Simulation summary

When Mo substituting for Ti in rock-salt TiC (Fm-3m) (1 in 16) is calculated with r²SCAN, the substitution energy is 1.4 eV. When Mg3Zn2Cd3S8 (Pm, no. 6) is calculated with DFT-LDA, the mean distance from Zn to its 4 nearest neighbours is 2.334 Å and the mean distance from Cd to its 4 nearest neighbours is 2.490 Å. We ran PET-OMat-S (machine-learned potential) on Si3C5 (P-43m) and found that its volume is 9 Å³/atom. When a neutral vacancy on the N sublattice (V_N) (site 2 of 3) in Ga2AlN3 (Cmc21, no. 36) (24-atom cell, from the pure elements) is calculated with GGA-PBEsol, the defect formation energy is 4.1 eV. When InGa7As7Se (P1, no. 1) (far pair) is calculated with PET-OMAD-S (machine-learned potential), the interaction energy of the pair (negative for attraction) is 0.345 eV. When the WC-type WN (11-20) surface (4.3 Å film) is calculated with GGA-PBE, the surface energy is 1.9 J/m2. When CoCu (P-6m2, no. 187) is calculated with PW91, the density of states within about 0.2 eV of the Fermi level is 0.985 states/eV per atom, the mean Fermi velocity is 3.179 10⁵ m/s, the spin polarisation near the Fermi level is -64.69 % and the largest spin moment on one atom is 1.549 μB. We ran GGA-PBE on CdSe (P63/mmc, no. 194) (remark: doubtful) and found that its density of states within about 0.4 eV of the Fermi level is 0.051 states/eV per atom. We ran SCAN on LuGaAl2O6 (R3) and found that its calculated widest gap near the Fermi level is 4.960 eV and its calculated gap between filled and empty levels is 4.960 eV. We ran PBE+D3 on Rh2O3(II)-type Al2O3 and found that its calculated widest gap near the Fermi level is 5.306 eV and its calculated gap between filled and empty levels is 5.306 eV. Experiment gives Al2O3 (phase not stated) a band gap of 9.1 eV (single crystal, from linear temperature dependence to 0 K, VUV reflectance). We ran PET-OMat-S (machine-learned potential) on Mn2CuAuIn8 (P422, no. 89) (remark: not the ground state) and found that its energy of formation is 0.0 eV/atom. We ran PBE+D3(BJ) on InGaSe2 (P63mc, no. 186) and found that its calculated band gap is 0.4 eV.